Computed values

When aluminum arsenide (AlAs) (F-43m, no. 216) (under a constant hydrostatic pressure of 8 GPa, in tension along [111], other stresses relaxed, stress and strain counted from the hydrostatic state) is calculated with DFT-r2SCAN, the Al-As bond length (most elongated bond of this type) under a tensile strain of 0% is 2.387 Å, the Al-As bond length (most elongated bond of this type) under a tensile strain of 1% is 2.397 Å, the Al-As bond length (most elongated bond of this type) under a tensile strain of 2.5% is 2.413 Å, the Al-As bond length (most elongated bond of this type) under a tensile strain of 5% is 2.444 Å, the Al-As bond length (most elongated bond of this type) under a tensile strain of 7.5% is 2.479 Å and the Al-As bond length (most elongated bond of this type) under a tensile strain of 10% is 2.522 Å.
We ran r2SCAN + Landauer transport on Ti on the Co site at the Σ3 (112)[1-10] symmetric tilt GB in CaF₂-type CoSi2 (0.96 solute atoms per nm²) (remark: this method missed its lab check on pure metals' clean boundaries; may not be converged) and found that its increase in resistance-area product over the clean boundary is 0.070 fΩ m², its specific resistance is 1.78 fΩ m², its average probability of electron reflection is 59.1 % and its Landauer conductance divided by cross-sectional area is 0.3319 ×10¹⁵ S/m².
When the aqueous cleavage of the Ge-O bond of Ge(GeH3)2(OH)-OGeH3 (a cluster model of germanium's native oxide) by water (3 further explicit waters, in pure water, direct path with no adduct) is calculated with ωB97M-V/C-PCM//B3LYP-D4 (remark: this method missed its lab check; the change with temperature is unreliable), the log10(k_Eyring/s⁻¹) per bond at 80 °C in pure water is -3.1 and the log10(k_Eyring/s⁻¹) per bond at 160 °C in pure water is -2.0.
We ran r2SCAN on HSE06 geometries on the Si_Hf–Si_Hf pair in zircon-type hafnium silicate (charge -1, spin 1/2, about C1 symmetry, nucleus: O with 2 Si at 1.68 to 1.79 Å and 1 Hf at 2.27 Å, 1.79 Å from the atom with the most spin) (remark: this charge is never the stable one; in a test radical the isotropic part was over 25% off the all-electron value) and found that its isotropic ¹⁷O hyperfine constant A_iso is -35.3 MHz and its ¹⁷O dipolar hyperfine coupling T (A∥ = a_iso + 2T) is -8.53 MHz.
When In on W's site in amorphous Ni55W45 (mean over sites) is calculated with DFT-r2SCAN (remark: not checked against measurements; a learned potential made the glass; some hops end in hardly any well; only 1 site gave a value; sites were chosen for an easy hop of the host's atom), the migration barrier into a neighboring W vacancy is 0.17 eV.
We ran PBEsol on HSE06 geometries on the Al_La–Al_La pair in A-type lanthanum oxide (charge +1, spin 1/2, about C1 symmetry, nucleus: La with 7 O at 2.31 to 2.75 Å, 2.75 Å from the atom with the most spin) and found that its spin-up minus spin-down electron count in the atom's Voronoi cell is 0.007 electrons.
When the reaction Ru(dmbd)(CO)3(g) + 12 H2O(g) → Ru(s) + 6 CO2(g) + 3 CO(g) + 17 H2(g) (dmbd: 2,3-dimethylbutadiene) is calculated with optB88-vdW//rev-vdW-DF2 (remark: this method missed its lab check, putting depositions too far uphill), the electronic energy of reaction is 8.26 eV, the ΔG at 200 °C with each gas at 1 bar is -2.00 eV, the ΔG at 300 °C with each gas at 1 bar is -3.47 eV and the ΔG at 400 °C with each gas at 1 bar is -4.98 eV.
When an O atom (bonded to 2 In, 1 Ga and 1 Zn at 1.89 to 2.32 Å) in amorphous In-Ga-Zn-O (In:Ga:Zn = 2:3:1) (defect-free, quenched sample 7) is calculated with HSE06 on r2SCAN geometries (remark: such values missed their lab check; a learned potential made the glass), the ¹⁷O quadrupole coupling C_Q (eQV_zz/h) is 3.58 MHz.